DFT results

Task: estimate the r2SCAN result for a v_Sn center in cassiterite (SnO2) (net magnetization 0 μB (q = 0), 1 μB (q = -1), metastable geometry for q = 0) (remark: the same atoms are lower as another defect; a lower electronic state was found; one vibration describes it poorly; such values missed their lab check).
Answer: Huang–Rhys S of the final charge state 0 after a vertical transition at the geometry of charge state -1 12, effective harmonic phonon energy of the q = 0 potential energy curve in the 0/-1 configuration coordinate diagram 60 meV and effective harmonic phonon energy of the q = -1 potential energy curve in the 0/-1 configuration coordinate diagram 34 meV

Q: What does LAK with a full core hole on r²SCAN geometries give for an O atom (neighbours Ga at 1.94 Å (which has 5 O), Ga at 1.95 Å (5 O), In at 2.19 Å (6 O), In at 2.41 Å (5 O)) in amorphous In-Ga oxide (In:Ga = 1:5) (defect-free, quenched sample 1, 1 eV broadening, energy scale calibrated to ZnO's measured peak) (remark: not checked against measurements; a learned potential made the glass)?
A: The O K-edge σ_abs at peak 1 of 3 is 1.17 Mb, the O K-edge XAS peak cross-section (peak 2 of 3) is 0.64 Mb and the σ_peak (O K-edge XAS, peak 3 of 3) is 0.88 Mb.

Q: What does HISS give for a C_O center in rock-salt MgO (spin state with total moment 1 μB for defect charge -1 and 0 μB for defect charge -2) (remark: such barriers missed their lab check, and real ones can be far lower)?
A: The classical electron capture barrier at charge -1 from the configuration coordinate diagram is 0.18 eV and the ΔE_b for e⁻ capture (Marcus), initial charge state -1 is 0.17 eV.

Task: estimate the r²SCAN with half a core hole result for an O atom (neighbours Zn at 1.94 Å (which has 4 O), Ga at 1.99 Å (4 O), In at 2.10 Å (4 O), Zn at 2.11 Å (5 O); 2.41 Å from the defect) at an O vacancy (charge +2; the missing O was bonded to 1 In, 1 Ga and 1 Zn; nearest metals Zn at 2.5 Å, In at 2.8 Å, Ga at 2.9 Å, Ga at 3.2 Å and Zn at 3.3 Å) in amorphous 1:2:1 indium-gallium-zinc oxide (remark: such values missed their lab check; a learned potential made the glass).
Answer: chemical shift of the O K absorption edge onset vs. the same atom with the defect absent -0.31 eV and O K-edge XAS centroid shift vs. the same atom in the defect-free structure -0.27 eV